r2SCAN, harmonic gives SiB2O5 (space group #55) a lowest optical phonon at Γ (negative if imaginary) by r2SCAN of 130 cm⁻¹, a highest phonon at Γ without the LO shift by r2SCAN of 1454 cm⁻¹, a lowest phonon among the waves that double the cell (negative if imaginary) by r2SCAN of 101 cm⁻¹, a most imaginary phonon (negative, or 0 if there is none) by r2SCAN of 0 cm⁻¹, a top of the phonon spectrum by r2SCAN of 1560 cm⁻¹ and a mean phonon frequency by r2SCAN of 653 cm⁻¹.
r2SCAN, harmonic gives Ca7Si16O39 (space group R3) a lowest optical phonon at Γ (negative if imaginary) by r2SCAN of 47 cm⁻¹, a highest phonon at Γ without the LO shift by r2SCAN of 1248 cm⁻¹, a lowest phonon among the waves that double the cell (negative if imaginary) by r2SCAN of 41 cm⁻¹, a most imaginary phonon (negative, or 0 if there is none) by r2SCAN of 0 cm⁻¹, a top of the phonon spectrum by r2SCAN of 1266 cm⁻¹ and a mean phonon frequency by r2SCAN of 502 cm⁻¹.
r2SCAN, harmonic gives cubic NbC a lowest optical phonon at Γ (negative if imaginary) by r2SCAN of 512 cm⁻¹, a highest phonon at Γ without the LO shift by r2SCAN of 512 cm⁻¹, a lowest phonon among the waves that double the cell (negative if imaginary) by r2SCAN of 87 cm⁻¹, a most imaginary phonon (negative, or 0 if there is none) by r2SCAN of 0 cm⁻¹, a top of the phonon spectrum by r2SCAN of 649 cm⁻¹ and a mean phonon frequency by r2SCAN of 376 cm⁻¹. Experimentally, NbC (Fm-3m) has a zone-centre TO phonon of 17 THz (zone-centre optical mode, TO and LO not distinguished).
r2SCAN, harmonic predicts that Ti2O3 (space group #71) has a lowest optical phonon at Γ (negative if imaginary) by r2SCAN of 201 cm⁻¹, a highest phonon at Γ without the LO shift by r2SCAN of 594 cm⁻¹, a lowest phonon among the waves that double the cell (negative if imaginary) by r2SCAN of 95 cm⁻¹, a most imaginary phonon (negative, or 0 if there is none) by r2SCAN of 0 cm⁻¹, a top of the phonon spectrum by r2SCAN of 607 cm⁻¹ and a mean phonon frequency by r2SCAN of 361 cm⁻¹. As measured, Ti2O3 (R-3c) has a highest zone-centre phonon of 564 cm⁻¹ (298 K, Eg mode, Raman).